gallium niobium oxide (GaNbO4) in C2/m, antisite niobium on the gallium sublattice (Nb(Ga)); DD-RSH-CAM; E_CBM - E(1−/2−) 0.83 eV
Ca3SbBO3 in P63/mmc, Te on Sb's site; r2SCAN with HSE06 band edges; E_CBM - E(1+/0) 0.24 eV
B2CsNbO6 in Pmn21, substitutional barium impurity at the cesium site (Ba(Cs)); r2SCAN with HSE06 band edges (remark: further charges may be stable); E_CBM - E(1+/0) 0.74 eV
potassium cadmium oxide (K2CdO2) in Pbcn, oxygen interstitial (O(i)); r2SCAN with HSE06 band edges; E_CBM - E(1−/2−) 0.33 eV
calcium aluminum hafnium oxide (Ca2Al2Hf2O9) in Pbcn, antisite hafnium on the calcium sublattice (Hf(Ca)); r2SCAN with HSE06 band edges; E_CBM - E(1−/2−) 0.31 eV
Ba6SnNb4O18 in R-3m, O vacancy, site 18h at 0.16 0.84 0.53; r2SCAN with HSE06 band edges (remark: further charges may be stable); E_CBM - E(2+/1+) 1.05 eV; E_CBM - E(1+/0) 0.58 eV
B4O7Pb in Pmn21, substitutional germanium impurity at the boron site (Ge(B)), Wyckoff 4b, (x, y, z) = (0.12, 0.67, 0.49); r2SCAN with HSE06 band edges (remark: further charges may be stable); E_CBM - E(1−/3−) 0.07 eV
aluminum tantalum oxide (AlTaO4) in I41md, substitutional iron impurity at the tantalum site (Fe(Ta)); r2SCAN with HSE06 band edges; E_CBM - E(2−/3−) 0.12 eV
GeO8Ti3 in C222, germanium interstitial (Ge(i)); r2SCAN with HSE06 band edges (remark: further charges may be stable); E_CBM - E(4+/3+) 0.48 eV; E_CBM - E(3+/2+) 0.31 eV
ScTiSbO6 in P-31c, Nb on Ti's site; DD-RSH-CAM; E_CBM - E(1+/0) 1.21 eV; E_CBM - E(0/1−) 0.45 eV
F3NbO in Cmcm, fluorine-site vacancy (V(F)), 8g site at (0.22, 0.29, 0.25); r2SCAN+rVV10 with HSE06 band edges (remark: further charges may be stable); E_CBM - E(1+/0) 0.17 eV
β-Li3O4Ta, antisite tantalum on the lithium sublattice (Ta(Li)), Wyckoff site 8f, x = 0.04, y = 0.1, z = 0.13; r2SCAN with HSE06 band edges (remark: further charges may be stable); E_CBM - E(3−/4−) 0.32 eV
BaAl4O7 in Pmn21, interstitial Ba; r2SCAN with HSE06 band edges (remark: further charges may be stable); E_CBM - E(2+/1+) 0.82 eV
LiNbO3-type ZnTiO3 in R3c, O vacancy; DD-RSH-CAM (remark: further charges may be stable); E_CBM - E(0/1−) 1.06 eV
magnesium niobium oxide (Mg3Nb2O8) in Cmce, substitutional chlorine impurity at the oxygen site (Cl(O)), Wyckoff site 8f, x = 0, y = 0.0, z = 0.24; r2SCAN with HSE06 band edges (remark: further charges may be stable); E_CBM - E(1+/0) 1.23 eV
Rb2MoO2F4 in Ama2, O vacancy; r2SCAN with HSE06 band edges (remark: further charges may be stable); E_CBM - E(1+/0) 0.83 eV
calcium copper oxide (CaCu2O4) in I41/a, substitutional iron impurity at the copper site (Fe(Cu)); r2SCAN with HSE06 band edges; E_CBM - E(1+/0) 0.56 eV
Zr5Ti7O24 in Pc, Nb on Ti's site, site 2a at 0.35 0.08 0.75; DD-RSH-CAM (remark: further charges may be stable); E_CBM - E(1+/0) 1.39 eV
bismuth tin oxide (Bi12SnO20) in I23, bismuth interstitial (Bi(i)); r2SCAN with HSE06 band edges (remark: further charges may be stable); E_CBM - E(3+/1+) 0.95 eV
B-O5Ta2, substitutional iron impurity at the tantalum site (Fe(Ta)); hybrid DFT (HSE06) (remark: further charges may be stable); E_CBM - E(1+/1−) 3.82 eV
TiSnO4 in Cm, interstitial Ti; r2SCAN with HSE06 band edges (remark: further charges may be stable); E_CBM - E(4+/3+) 0.85 eV
calcium gallium sulfide (CaGa2S4) in Fddd, substitutional gadolinium impurity at the calcium site (Gd(Ca)), position 8a, x/a = 0.12, y/b = 0.12, z/c = 0.12; r2SCAN with HSE06 band edges (remark: 4f levels left out); E_CBM - E(1+/0) 0.76 eV; E_CBM - E(0/1−) 0.35 eV
monoclinic HfO2 in P21/c, substitutional zirconium impurity at the hafnium site (Zr(Hf)); r2SCAN with HSE06 band edges (remark: further charges may be stable); E_CBM - E(0/1−) 0.29 eV; E_CBM - E(1−/2−) 0.05 eV
KLaNaNbO5 in P4/nmm, substitutional fluorine impurity at the oxygen site (F(O)), Wyckoff position 8j (0.02, 0.02, 0.68); r2SCAN with HSE06 band edges (remark: further charges may be stable); E_CBM - E(1+/0) 1.05 eV
zinc vanadium oxide (Zn4V2O9) in P21, antisite vanadium on the zinc sublattice, position 2a, x/a = 0.28, y/b = 0.7, z/c = 0.39; r2SCAN with HSE06 band edges; E_CBM - E(1+/0) 0.82 eV
zinc zirconium niobium oxide (ZnZrNb2O8) in P2, substitutional fluorine impurity at the oxygen site (F(O)), Wyckoff position 2e at (0.28, 0.8, 0.81); r2SCAN with HSE06 band edges; E_CBM - E(1+/0) 0.61 eV; E_CBM - E(0/1−) 0.53 eV
tetragonal NbO4Y, substitutional fluorine impurity at the oxygen site (F(O)); r2SCAN with HSE06 band edges; E_CBM - E(1+/0) 1.15 eV
rhombohedral double perovskite Ba2BiO6Sb, substitutional fluorine impurity at the oxygen site (F(O)); r2SCAN with HSE06 band edges; E_CBM - E(1+/1−) 0.56 eV
CaHfTi2O7 in P-1, Nb on Hf's site, site 2i at 0.5 0.76 0.97; DD-RSH-CAM (remark: further charges may be stable); E_CBM - E(1+/0) 1.50 eV
barytocalcite Ba0.5Ca0.5CO3, substitutional lanthanum impurity at the barium site (La(Ba)); r2SCAN with HSE06 band edges; E_CBM - E(2−/3−) 0.33 eV
Ra2In2O5 in Ima2, V on In's site, site 4b at 0.25 0.56 0.02; r2SCAN with HSE06 band edges (remark: further charges may be stable); E_CBM - E(2+/1+) 0.22 eV
trigonal Te in P3121, Br on Te's site; hybrid DFT (HSE06); E_CBM - E(1+/0) 0.10 eV; E_CBM - E(0/1−) 0.03 eV